{"formula": "non-crystalline In–Ga–Zn oxide with [In]:[Ga]:[Zn] = 5:1:6", "case": "Zn atom (with a share of the trapped electrons; neighbours O at 1.93, 1.95 and 2.40 Å; nearest metal Ga at 2.42 Å; 1.56 Å from the defect) at an O vacancy with one H 2.0 Å away (charge -1; as H on metal; the missing O was bonded to 1 In, 1 Ga and 1 Zn; the metals nearest to the vacant site are Zn at 1.6 Å, Ga at 1.7 Å, In at 2.3 Å, Zn at 3.4 Å and In at 3.4 Å)", "xc": "HSE06 on r2SCAN geometries", "remark": "such values missed their lab check; a learned potential made the glass; it may ionize in a larger cell; metals trap two of the electrons, and in HSE06 such forms are almost never as stable as charge +1", "⁶⁷Zn NMR quadrupolar coupling parameter C_Q [MHz]": 34.3, "asymmetry parameter of the nuclear quadrupole interaction": 0.39}
{"formula": "glassy InGaZnO4", "case": "Zn atom (bonded to 4 O; to 5 O without the defect; 2.41 Å from the defect) at an O vacancy with one H 2.3 Å away (charge +1; as H on metal; the missing O was bonded to 1 In, 1 Ga and 2 Zn; the metals nearest to the vacant site are Ga at 2.0 Å, Zn at 2.2 Å, Zn at 2.4 Å, In at 3.0 Å and Ga at 3.1 Å)", "xc": "r²SCAN", "remark": "such values missed their lab check; a learned potential made the glass", "⁶⁷Zn NMR quadrupolar coupling parameter C_Q [MHz]": 28.1, "asymmetry parameter of the nuclear quadrupole interaction": 0.82}
{"formula": "non-crystalline In–Ga–Zn oxide with [In]:[Ga]:[Zn] = 3:2:1", "case": "Zn atom (neighbours O at 1.94, 1.99, 2.08 and 2.17 Å; H at 1.85 Å; nearest metal In at 3.08 Å; 1.85 Å from the defect) at interstitial H (charge -1; as H on metal; nearest metals Zn at 1.8 Å, In at 1.9 Å, Ga at 2.6 Å, Ga at 3.0 Å and In at 3.0 Å)", "xc": "HSE06 on r2SCAN geometries", "remark": "such values missed their lab check; a learned potential made the glass; usually not the lowest form at this charge; the sign means little, as η is near 1", "⁶⁷Zn NMR quadrupolar coupling parameter C_Q [MHz]": -19.9, "asymmetry parameter of the nuclear quadrupole interaction": 0.91}
{"formula": "amorphous In-Zn oxide (In:Zn = 1:5)", "case": "Zn atom (bonded to 4 O; to 5 O without the defect; 2.56 Å from the defect) at an O vacancy holding two H (charge +2; as one H on metal and a hydroxyl; the missing O was bonded to 4 Zn; nearest metals Zn at 1.7 Å, Zn at 2.0 Å, Zn at 2.2 Å, Zn at 2.6 Å and In at 3.1 Å)", "xc": "LAK on r2SCAN geometries", "remark": "such values missed their lab check; a learned potential made the glass; includes a lasting rearrangement of the glass", "⁶⁷Zn NMR quadrupolar coupling parameter C_Q [MHz]": -23.4}
{"formula": "amorphous oxide of Ga and Zn in the atomic ratio 1:2", "case": "Zn atom (bonded to 4 O; 3.30 Å from the defect) at an O vacancy holding two H (charge +2; as one H on metal and a hydroxyl; the missing O was bonded to 1 Ga and 3 Zn; nearest metals Zn at 1.7 Å, Zn at 2.0 Å, Zn at 2.9 Å, Ga at 3.0 Å and Zn at 3.1 Å)", "xc": "r²SCAN", "remark": "such values missed their lab check; a learned potential made the glass; includes a lasting rearrangement of the glass", "⁶⁷Zn NMR quadrupolar coupling parameter C_Q [MHz]": -24.7, "asymmetry parameter of the nuclear quadrupole interaction": 0.36}
{"formula": "amorphous oxide of Ga and Zn in the atomic ratio 2:1", "case": "Zn atom (bonded to 4 O; 2.28 Å from the defect) at interstitial H (charge +1; as a hydroxyl; nearest metals Zn at 2.3 Å, Ga at 2.4 Å, Zn at 2.8 Å, Ga at 3.0 Å and Ga at 3.1 Å)", "xc": "HSE06 on r2SCAN geometries", "remark": "such values missed their lab check; a learned potential made the glass; the sign means little, as η is near 1", "⁶⁷Zn NMR quadrupolar coupling parameter C_Q [MHz]": -29.2}
{"formula": "non-crystalline In–Ga–Zn oxide with [In]:[Ga]:[Zn] = 2:1:3", "case": "Zn atom (bonded to 4 O; 3.24 Å from the defect) at an O vacancy holding one H (charge -1; as H on metal; the missing O was bonded to 1 In, 1 Ga and 1 Zn; nearest metals Zn at 1.7 Å, Ga at 1.7 Å, In at 2.3 Å, In at 2.8 Å and Zn at 3.2 Å)", "xc": "r²SCAN", "remark": "such values missed their lab check; a learned potential made the glass; it may ionize in a larger cell; metals trap two of the electrons, and in HSE06 such forms are almost never as stable as charge +1", "⁶⁷Zn NMR quadrupolar coupling parameter C_Q [MHz]": 23.0, "asymmetry parameter of the nuclear quadrupole interaction": 0.47}
{"formula": "non-crystalline In–Ga–Zn oxide with [In]:[Ga]:[Zn] = 1:1:4", "case": "Zn atom (bonded to 4 O; 2.94 Å from the defect) at an O vacancy with one H 4.2 Å away (charge -1; as H on metal; the missing O was bonded to 4 Zn; the metals nearest to the vacant site are Zn at 1.5 Å, Zn at 1.7 Å, In at 2.1 Å, Zn at 2.7 Å and Zn at 3.3 Å)", "xc": "HSE06 on r2SCAN geometries", "remark": "such values missed their lab check; a learned potential made the glass; it may ionize in a larger cell; metals trap two of the electrons, and in HSE06 such forms are almost never as stable as charge +1", "⁶⁷Zn NMR quadrupolar coupling parameter C_Q [MHz]": -15.1}
{"formula": "amorphous oxide of In and Zn in the atomic ratio 2:1", "case": "Zn atom (bonded to 5 O at 1.96 to 2.32 Å), quenched, defect-free, sample ID 5", "xc": "r²SCAN", "remark": "such values missed their lab check; a learned potential made the glass", "⁶⁷Zn NMR quadrupolar coupling parameter C_Q [MHz]": 24.1, "asymmetry parameter of the nuclear quadrupole interaction": 0.13}
{"formula": "amorphous oxide of Ga and Zn in the atomic ratio 1:1", "case": "Zn atom (bonded to 4 O; 2.87 Å from the defect) at an O vacancy holding one H (charge -1; as H on metal; the missing O was bonded to 2 Ga and 1 Zn; nearest metals Ga at 1.9 Å, Zn at 2.1 Å, Ga at 2.6 Å, Zn at 3.0 Å and Zn at 3.1 Å)", "xc": "LAK on r2SCAN geometries", "remark": "such values missed their lab check; a learned potential made the glass; metals trap two of the electrons", "⁶⁷Zn NMR quadrupolar coupling parameter C_Q [MHz]": -17.9}
{"formula": "amorphous oxide of In and Zn in the atomic ratio 1:2", "case": "Zn atom (bonded to 4 O; 3.73 Å from the defect) at interstitial H (charge -1; as H on metal; nearest metals Zn at 1.7 Å, Zn at 1.7 Å, Zn at 2.6 Å, Zn at 2.7 Å and Zn at 2.9 Å)", "xc": "HSE06 on r2SCAN geometries", "remark": "such values missed their lab check; a learned potential made the glass; usually not the lowest form at this charge; includes a lasting rearrangement of the glass", "⁶⁷Zn NMR quadrupolar coupling parameter C_Q [MHz]": -14.0}
{"formula": "non-crystalline In–Ga–Zn oxide with [In]:[Ga]:[Zn] = 1:3:6", "case": "Zn atom (bonded to 4 O; to 5 O without the defect; 3.22 Å from the defect) at interstitial H (charge -1; as a hydroxyl; nearest metals Zn at 2.6 Å, Zn at 2.6 Å, Zn at 2.6 Å, Ga at 2.7 Å and Zn at 2.7 Å)", "xc": "HSE06 on r2SCAN geometries", "remark": "such values missed their lab check; a learned potential made the glass; metals trap two of the electrons, and in HSE06 such forms are almost never as stable as charge +1; includes a lasting rearrangement of the glass", "⁶⁷Zn NMR quadrupolar coupling parameter C_Q [MHz]": 22.2}